Relaxed structures from a DFT study of Si2H6 adsorbed on Si-terminated Mo3Si(110) precovered with 17.7 F per nm²

They can include metastable forms and reference structures, such as a clean host or a free molecule. Learned potentials proposed many of the starting structures, and made any amorphous part.

A slab (F24H6Mo48Si26), relaxed in rev-vdW-DF2 with the first 32 atoms held:
104
Lattice="11.9807 0 0 -3.9936 11.2955 0 0 0 25" pbc="T T F"
Si 5.99 0 6
Si 9.984 1.412 6
Si 1.997 2.824 6
Si 5.99 4.236 6
Si -1.997 5.648 6
Si 1.997 7.06 6
Si 5.99 8.472 6
Si -1.997 9.884 6
Mo 0.499 0.706 6.865
Mo 3.494 0.706 6.865
Mo -0.499 3.53 6.865
Mo 8.486 3.53 6.865
Mo 4.493 6.354 6.865
Mo 7.488 6.354 6.865
Mo 0.499 9.178 6.865
Mo 3.494 9.178 6.865
Mo 7.987 0.706 7.729
Mo 5.99 2.118 7.729
Mo 3.994 3.53 7.729
Mo 1.997 4.942 7.729
Mo 0 6.354 7.729
Mo -1.997 7.766 7.729
Mo 7.987 9.178 7.729
Mo 5.99 10.589 7.729
Mo 1.498 2.118 8.594
Mo 10.483 2.118 8.594
Mo 6.489 4.942 8.594
Mo 9.485 4.942 8.594
Mo 2.496 7.766 8.594
Mo 5.491 7.766 8.594
Mo -1.498 10.589 8.594
Mo 1.498 10.589 8.594
Si 4.009 1.426 9.417
Si 7.981 2.804 9.418
Si 0.015 4.25 9.419
Si 3.987 5.628 9.418
Si 8.002 7.074 9.418
Si -0.006 8.452 9.418
Si 4.009 9.897 9.419
Si 7.981 11.276 9.418
Mo 9.431 0.657 10.392
Mo 6.518 0.774 10.391
Mo 5.437 3.481 10.391
Mo 2.523 3.598 10.392
Mo 1.443 6.305 10.393
Mo -1.469 6.422 10.393
Mo -2.551 9.128 10.393
Mo 6.517 9.245 10.392
Mo 2.002 0.751 11.084
Mo -0.042 2.097 11.079
Mo 9.99 3.576 11.085
Mo 7.946 4.922 11.077
Mo 5.996 6.399 11.086
Mo 3.953 7.746 11.076
Mo 2.002 9.224 11.09
Mo -0.044 10.567 11.076
Mo 4.38 1.936 11.976
Mo 7.618 2.288 11.978
Mo 0.387 4.76 11.98
Mo 3.625 5.112 11.979
Mo 8.375 7.583 11.981
Mo -0.37 7.936 11.981
Mo 4.383 10.408 11.981
Mo 7.618 10.759 11.98
Si 10.476 1.844 13.221
Si 1.762 2.2 13.226
Si 6.477 4.668 13.214
Si 9.749 5.022 13.23
Si 2.48 7.497 13.215
Si 5.755 7.843 13.232
Si -1.506 10.317 13.22
Si 1.771 10.66 13.234
F 5.385 0.968 13.663
F 8.845 1.668 13.688
F 1.391 3.799 13.678
F 4.849 4.487 13.69
F 9.377 6.622 13.681
F 0.853 7.313 13.692
F 5.382 9.443 13.68
F -3.135 10.139 13.689
F 10.768 0.267 13.828
F 3.348 2.441 13.833
F 6.773 3.092 13.822
F -0.648 5.268 13.836
F 2.779 5.92 13.817
F 7.339 8.093 13.836
F -1.213 8.742 13.828
F 3.351 10.918 13.84
F 1.17 1.505 14.537
F 10.95 2.627 14.53
F 9.155 4.327 14.54
F 6.955 5.452 14.522
F 5.161 7.151 14.543
F 2.961 8.276 14.525
F 1.171 9.98 14.548
F -1.03 11.101 14.529
H 2.977 4.373 16.052
H 5.576 1.676 16.207
H 6.408 3.811 16.995
H 2.245 2.454 17.338
Si 5.425 2.719 17.265
Si 3.239 3.567 17.282
H 3.042 4.452 18.468
H 5.745 2.099 18.585

A slab (F24H6Mo48Si26), relaxed in rev-vdW-DF2 with the first 32 atoms held:
104
Lattice="11.9807 0 0 -3.9936 11.2955 0 0 0 25" pbc="T T F"
Si 5.99 0 6
Si 9.984 1.412 6
Si 1.997 2.824 6
Si 5.99 4.236 6
Si -1.997 5.648 6
Si 1.997 7.06 6
Si 5.99 8.472 6
Si -1.997 9.884 6
Mo 0.499 0.706 6.865
Mo 3.494 0.706 6.865
Mo -0.499 3.53 6.865
Mo 8.486 3.53 6.865
Mo 4.493 6.354 6.865
Mo 7.488 6.354 6.865
Mo 0.499 9.178 6.865
Mo 3.494 9.178 6.865
Mo 7.987 0.706 7.729
Mo 5.99 2.118 7.729
Mo 3.994 3.53 7.729
Mo 1.997 4.942 7.729
Mo 0 6.354 7.729
Mo -1.997 7.766 7.729
Mo 7.987 9.178 7.729
Mo 5.99 10.589 7.729
Mo 1.498 2.118 8.594
Mo 10.483 2.118 8.594
Mo 6.489 4.942 8.594
Mo 9.485 4.942 8.594
Mo 2.496 7.766 8.594
Mo 5.491 7.766 8.594
Mo -1.498 10.589 8.594
Mo 1.498 10.589 8.594
Si 4.01 1.425 9.418
Si 7.979 2.805 9.418
Si 0.016 4.248 9.418
Si 3.986 5.629 9.418
Si 8.004 7.072 9.418
Si -0.008 8.453 9.419
Si 4.01 9.896 9.418
Si 7.979 11.277 9.419
Mo 9.43 0.657 10.391
Mo 6.517 0.773 10.392
Mo 5.436 3.481 10.392
Mo 2.523 3.597 10.392
Mo 1.442 6.304 10.392
Mo -1.47 6.422 10.393
Mo -2.55 9.129 10.393
Mo 6.518 9.245 10.392
Mo 2.002 0.751 11.077
Mo -0.042 2.097 11.089
Mo 9.99 3.578 11.076
Mo 7.945 4.921 11.087
Mo 5.997 6.402 11.078
Mo 3.952 7.745 11.083
Mo 2.002 9.222 11.078
Mo -0.04 10.57 11.086
Mo 4.376 1.939 11.978
Mo 7.621 2.283 11.978
Mo 0.382 4.763 11.98
Mo 3.627 5.109 11.978
Mo 8.37 7.587 11.981
Mo -0.364 7.932 11.981
Mo 4.376 10.41 11.977
Mo 7.623 10.754 11.981
Si 10.503 1.838 13.233
Si 1.746 2.222 13.216
Si 6.508 4.665 13.232
Si 9.738 5.044 13.217
Si 2.505 7.489 13.229
Si 5.747 7.865 13.219
Si -1.487 10.314 13.229
Si 1.745 10.693 13.218
F 5.37 0.995 13.693
F 8.867 1.66 13.669
F 1.376 3.817 13.691
F 4.872 4.486 13.669
F 9.364 6.638 13.69
F 0.874 7.308 13.683
F 5.369 9.46 13.688
F -3.119 10.132 13.682
F 10.79 0.263 13.839
F 3.333 2.469 13.817
F 6.798 3.088 13.838
F -0.659 5.29 13.826
F 2.802 5.915 13.835
F 7.33 8.114 13.828
F -1.192 8.739 13.835
F 3.334 10.936 13.815
F 1.173 1.512 14.529
F 10.949 2.629 14.547
F 9.158 4.331 14.525
F 6.956 5.452 14.548
F 5.165 7.155 14.527
F 2.964 8.282 14.537
F 1.174 9.986 14.532
F -1.03 11.106 14.538
H 7.662 1.049 16.074
H 4.674 3.381 16.109
H 4.191 1.151 16.927
Si 7.279 1.91 17.232
Si 4.983 2.39 17.183
H 8.083 3.167 17.173
H 7.616 1.176 18.487
H 4.558 2.976 18.489

A slab (F24H6Mo48Si26), relaxed in rev-vdW-DF2 with the first 32 atoms held:
104
Lattice="11.9807 0 0 -3.9936 11.2955 0 0 0 25" pbc="T T F"
Si 5.99 0 6
Si 9.984 1.412 6
Si 1.997 2.824 6
Si 5.99 4.236 6
Si -1.997 5.648 6
Si 1.997 7.06 6
Si 5.99 8.472 6
Si -1.997 9.884 6
Mo 0.499 0.706 6.865
Mo 3.494 0.706 6.865
Mo -0.499 3.53 6.865
Mo 8.486 3.53 6.865
Mo 4.493 6.354 6.865
Mo 7.488 6.354 6.865
Mo 0.499 9.178 6.865
Mo 3.494 9.178 6.865
Mo 7.987 0.706 7.729
Mo 5.99 2.118 7.729
Mo 3.994 3.53 7.729
Mo 1.997 4.942 7.729
Mo 0 6.354 7.729
Mo -1.997 7.766 7.729
Mo 7.987 9.178 7.729
Mo 5.99 10.589 7.729
Mo 1.498 2.118 8.594
Mo 10.483 2.118 8.594
Mo 6.489 4.942 8.594
Mo 9.485 4.942 8.594
Mo 2.496 7.766 8.594
Mo 5.491 7.766 8.594
Mo -1.498 10.589 8.594
Mo 1.498 10.589 8.594
Si 4 1.432 9.418
Si 7.972 2.81 9.419
Si 0.006 4.256 9.418
Si 3.979 5.634 9.418
Si 7.994 7.079 9.418
Si -0.015 8.458 9.418
Si 4 9.903 9.418
Si 7.972 11.282 9.417
Mo 9.457 0.638 10.392
Mo 6.544 0.755 10.393
Mo 5.463 3.462 10.392
Mo 2.551 3.579 10.393
Mo 1.47 6.285 10.392
Mo -1.443 6.402 10.393
Mo -2.523 9.109 10.392
Mo 6.544 9.226 10.392
Mo 1.992 0.66 11.085
Mo 0.044 2.14 11.076
Mo 9.979 3.483 11.089
Mo 8.028 4.962 11.076
Mo 5.985 6.309 11.087
Mo 4.034 7.786 11.076
Mo 1.991 9.131 11.085
Mo 0.043 10.611 11.079
Mo 4.363 1.949 11.98
Mo 7.597 2.3 11.98
Mo 0.37 4.772 11.981
Mo 3.606 5.125 11.98
Mo 8.356 7.596 11.979
Mo -0.387 7.947 11.979
Mo 4.363 10.419 11.979
Mo 7.6 10.771 11.976
Si 10.209 2.047 13.233
Si 1.507 2.39 13.219
Si 6.224 4.866 13.232
Si 9.501 5.211 13.215
Si 2.23 7.686 13.231
Si 5.507 8.039 13.214
Si -1.764 10.512 13.228
Si 1.506 10.864 13.22
F 10.587 0.444 13.663
F 3.136 2.568 13.69
F 6.598 3.265 13.679
F -0.853 5.393 13.692
F 2.603 6.086 13.68
F 7.134 8.218 13.694
F -1.39 8.911 13.673
F 3.136 11.039 13.688
F 5.208 1.145 13.828
F 8.629 1.791 13.841
F 1.214 3.966 13.827
F 4.641 4.615 13.837
F 9.204 6.788 13.817
F 0.647 7.44 13.837
F 5.209 9.615 13.822
F -3.348 10.264 13.835
F 1.03 1.606 14.528
F 10.81 2.727 14.547
F 9.02 4.433 14.525
F 6.819 5.557 14.544
F 5.023 7.253 14.518
F 2.825 8.38 14.541
F 1.03 10.081 14.529
F -1.172 11.201 14.542
H -2.699 8.304 16.053
H 6.704 11.004 16.22
H 5.811 8.845 16.866
Si 6.791 9.911 17.234
Si -3.017 9.035 17.316
H -2.016 10.129 17.493
H 9.089 8.075 18.452
H 6.412 10.472 18.564

A slab (F24H6Mo48Si26), relaxed in rev-vdW-DF2 with the first 32 atoms held:
104
Lattice="11.9807 0 0 -3.9936 11.2955 0 0 0 25" pbc="T T F"
Si 5.99 0 6
Si 9.984 1.412 6
Si 1.997 2.824 6
Si 5.99 4.236 6
Si -1.997 5.648 6
Si 1.997 7.06 6
Si 5.99 8.472 6
Si -1.997 9.884 6
Mo 0.499 0.706 6.865
Mo 3.494 0.706 6.865
Mo -0.499 3.53 6.865
Mo 8.486 3.53 6.865
Mo 4.493 6.354 6.865
Mo 7.488 6.354 6.865
Mo 0.499 9.178 6.865
Mo 3.494 9.178 6.865
Mo 7.987 0.706 7.729
Mo 5.99 2.118 7.729
Mo 3.994 3.53 7.729
Mo 1.997 4.942 7.729
Mo 0 6.354 7.729
Mo -1.997 7.766 7.729
Mo 7.987 9.178 7.729
Mo 5.99 10.589 7.729
Mo 1.498 2.118 8.594
Mo 10.483 2.118 8.594
Mo 6.489 4.942 8.594
Mo 9.485 4.942 8.594
Mo 2.496 7.766 8.594
Mo 5.491 7.766 8.594
Mo -1.498 10.589 8.594
Mo 1.498 10.589 8.594
Si 4.001 1.431 9.417
Si 7.971 2.811 9.418
Si 0.008 4.255 9.419
Si 3.977 5.635 9.418
Si 7.995 7.079 9.418
Si -0.017 8.459 9.418
Si 4.001 9.903 9.419
Si 7.97 11.283 9.418
Mo 9.457 0.638 10.393
Mo 6.545 0.755 10.392
Mo 5.464 3.462 10.391
Mo 2.55 3.579 10.391
Mo 1.469 6.286 10.392
Mo -1.443 6.403 10.392
Mo -2.524 9.109 10.393
Mo 6.545 9.227 10.393
Mo 1.991 0.657 11.076
Mo 0.043 2.138 11.089
Mo 9.979 3.485 11.076
Mo 8.028 4.962 11.086
Mo 5.985 6.309 11.077
Mo 4.036 7.786 11.084
Mo 1.991 9.13 11.08
Mo 0.041 10.609 11.084
Mo 4.359 1.952 11.976
Mo 7.605 2.297 11.979
Mo 0.364 4.778 11.98
Mo 3.611 5.121 11.978
Mo 8.351 7.599 11.98
Mo -0.383 7.944 11.98
Mo 4.358 10.423 11.98
Mo 7.605 10.768 11.981
Si 10.235 2.013 13.215
Si 1.473 2.4 13.233
Si 6.237 4.837 13.214
Si 9.469 5.216 13.232
Si 2.239 7.667 13.222
Si 5.479 8.042 13.23
Si -1.751 10.49 13.22
Si 1.486 10.866 13.225
F 10.604 0.418 13.692
F 3.112 2.576 13.663
F 6.607 3.242 13.691
F -0.878 5.398 13.68
F 2.618 6.072 13.687
F 7.112 8.224 13.681
F -1.377 8.895 13.689
F 3.118 11.05 13.678
F 5.179 1.145 13.833
F 8.649 1.769 13.818
F 1.189 3.975 13.841
F 4.651 4.592 13.821
F 9.177 6.793 13.836
F 0.656 7.416 13.828
F 5.183 9.617 13.836
F -3.335 10.242 13.827
F 1.032 1.607 14.547
F 10.809 2.726 14.526
F 9.015 4.425 14.544
F 6.816 5.55 14.522
F 5.022 7.249 14.539
F 2.821 8.375 14.531
F 1.029 10.076 14.536
F -1.171 11.201 14.528
H 7.128 1.428 16.045
H 3.726 2.991 16.204
H 5.462 4.48 17.006
H 5.561 0.1 17.33
Si 6.282 1.406 17.276
Si 4.758 3.188 17.265
H 7.184 1.512 18.461
H 4.063 3.274 18.584

A slab (F24H6Mo48Si26), relaxed in rev-vdW-DF2 with the first 32 atoms held:
104
Lattice="11.9807 0 0 -3.9936 11.2955 0 0 0 25" pbc="T T F"
Si 5.99 0 6
Si 9.984 1.412 6
Si 1.997 2.824 6
Si 5.99 4.236 6
Si -1.997 5.648 6
Si 1.997 7.06 6
Si 5.99 8.472 6
Si -1.997 9.884 6
Mo 0.499 0.706 6.865
Mo 3.494 0.706 6.865
Mo -0.499 3.53 6.865
Mo 8.486 3.53 6.865
Mo 4.493 6.354 6.865
Mo 7.488 6.354 6.865
Mo 0.499 9.178 6.865
Mo 3.494 9.178 6.865
Mo 7.987 0.706 7.729
Mo 5.99 2.118 7.729
Mo 3.994 3.53 7.729
Mo 1.997 4.942 7.729
Mo 0 6.354 7.729
Mo -1.997 7.766 7.729
Mo 7.987 9.178 7.729
Mo 5.99 10.589 7.729
Mo 1.498 2.118 8.594
Mo 10.483 2.118 8.594
Mo 6.489 4.942 8.594
Mo 9.485 4.942 8.594
Mo 2.496 7.766 8.594
Mo 5.491 7.766 8.594
Mo -1.498 10.589 8.594
Mo 1.498 10.589 8.594
Si 4.002 1.431 9.418
Si 7.97 2.81 9.416
Si 0.009 4.255 9.417
Si 3.978 5.634 9.418
Si 7.994 7.079 9.419
Si -0.016 8.459 9.418
Si 4.001 9.903 9.418
Si 7.971 11.283 9.419
Mo 9.457 0.637 10.394
Mo 6.545 0.755 10.393
Mo 5.463 3.462 10.393
Mo 2.551 3.578 10.392
Mo 1.47 6.286 10.392
Mo -1.443 6.404 10.391
Mo -2.524 9.11 10.393
Mo 6.544 9.227 10.393
Mo 1.991 0.66 11.079
Mo 0.039 2.137 11.087
Mo 9.979 3.487 11.068
Mo 8.028 4.963 11.084
Mo 5.984 6.309 11.08
Mo 4.034 7.786 11.083
Mo 1.991 9.132 11.08
Mo 0.041 10.61 11.084
Mo 4.358 1.951 11.98
Mo 7.608 2.3 11.978
Mo 0.365 4.775 11.977
Mo 3.611 5.12 11.979
Mo 8.351 7.6 11.981
Mo -0.382 7.945 11.98
Mo 4.358 10.421 11.981
Mo 7.606 10.769 11.982
Si 10.235 1.997 13.196
Si 1.483 2.393 13.234
Si 6.238 4.839 13.221
Si 9.472 5.225 13.22
Si 2.241 7.664 13.221
Si 5.484 8.038 13.228
Si -1.749 10.488 13.22
Si 1.492 10.867 13.228
F 10.606 0.41 13.698
F 3.117 2.573 13.68
F 6.616 3.244 13.69
F -0.875 5.402 13.669
F 2.618 6.068 13.689
F 7.115 8.222 13.684
F -1.373 8.894 13.69
F 3.123 11.046 13.684
F 5.189 1.146 13.833
F 8.651 1.764 13.814
F 1.192 3.97 13.833
F 4.653 4.589 13.825
F 9.181 6.795 13.837
F 0.657 7.415 13.827
F 5.185 9.612 13.833
F -3.333 10.239 13.826
F 1.03 1.606 14.548
F 10.814 2.729 14.497
F 9.02 4.426 14.53
F 6.818 5.547 14.531
F 5.023 7.246 14.536
F 2.822 8.373 14.529
F 1.03 10.075 14.536
F -1.17 11.201 14.527
H -0.32 4.842 16.354
H 8.685 2.413 16.624
H 9.646 5.787 17.314
H 10.799 1.558 17.453
Si -1.275 4.749 17.498
Si 9.755 2.609 17.647
H -0.526 5.059 18.753
H 9.146 2.426 18.999

A slab (F24Mo48Si24), relaxed in rev-vdW-DF2 with the first 32 atoms held:
96
Lattice="11.9807 0 0 -3.9936 11.2955 0 0 0 25" pbc="T T F"
Si 5.99 0 6
Si 9.984 1.412 6
Si 1.997 2.824 6
Si 5.99 4.236 6
Si -1.997 5.648 6
Si 1.997 7.06 6
Si 5.99 8.472 6
Si -1.997 9.884 6
Mo 0.499 0.706 6.865
Mo 3.494 0.706 6.865
Mo -0.499 3.53 6.865
Mo 8.486 3.53 6.865
Mo 4.493 6.354 6.865
Mo 7.488 6.354 6.865
Mo 0.499 9.178 6.865
Mo 3.494 9.178 6.865
Mo 7.987 0.706 7.729
Mo 5.99 2.118 7.729
Mo 3.994 3.53 7.729
Mo 1.997 4.942 7.729
Mo 0 6.354 7.729
Mo -1.997 7.766 7.729
Mo 7.987 9.178 7.729
Mo 5.99 10.589 7.729
Mo 1.498 2.118 8.594
Mo 10.483 2.118 8.594
Mo 6.489 4.942 8.594
Mo 9.485 4.942 8.594
Mo 2.496 7.766 8.594
Mo 5.491 7.766 8.594
Mo -1.498 10.589 8.594
Mo 1.498 10.589 8.594
Si 4.01 1.425 9.418
Si 7.979 2.804 9.418
Si 0.016 4.249 9.418
Si 3.986 5.628 9.418
Si 8.004 7.072 9.418
Si -0.008 8.452 9.418
Si 4.01 9.897 9.418
Si 7.979 11.276 9.418
Mo 9.43 0.657 10.393
Mo 6.517 0.774 10.393
Mo 5.436 3.481 10.393
Mo 2.524 3.598 10.393
Mo 1.443 6.305 10.392
Mo -1.47 6.422 10.393
Mo -2.551 9.129 10.392
Mo 6.518 9.245 10.393
Mo 2.002 0.75 11.079
Mo -0.04 2.098 11.082
Mo 9.989 3.574 11.079
Mo 7.948 4.922 11.083
Mo 5.996 6.398 11.079
Mo 3.954 7.746 11.083
Mo 2.003 9.221 11.078
Mo -0.039 10.57 11.082
Mo 4.373 1.938 11.979
Mo 7.622 2.285 11.98
Mo 0.381 4.763 11.979
Mo 3.628 5.109 11.98
Mo 8.368 7.587 11.979
Mo -0.366 7.934 11.98
Mo 4.374 10.411 11.979
Mo 7.622 10.757 11.979
Si 10.487 1.845 13.225
Si 1.746 2.223 13.216
Si 6.492 4.669 13.225
Si 9.733 5.047 13.219
Si 2.498 7.493 13.226
Si 5.741 7.871 13.218
Si -1.495 10.318 13.225
Si 1.746 10.695 13.215
F 5.367 0.995 13.689
F 8.856 1.663 13.684
F 1.373 3.818 13.689
F 4.861 4.486 13.685
F 9.361 6.643 13.69
F 0.867 7.311 13.684
F 5.367 9.466 13.69
F -3.125 10.135 13.684
F 10.784 0.271 13.831
F 3.33 2.469 13.823
F 6.791 3.096 13.832
F -0.663 5.293 13.823
F 2.796 5.918 13.832
F 7.325 8.117 13.823
F -1.198 8.742 13.83
F 3.331 10.941 13.823
F 1.166 1.512 14.524
F 10.946 2.637 14.533
F 9.153 4.338 14.528
F 6.951 5.461 14.533
F 5.16 7.162 14.527
F 2.959 8.283 14.535
F 1.167 9.984 14.523
F -1.033 11.108 14.534
